Simulation summary

At the MS1 level, chalcopyrite AuInTe2 shows a volume of 32.7 Å³/atom.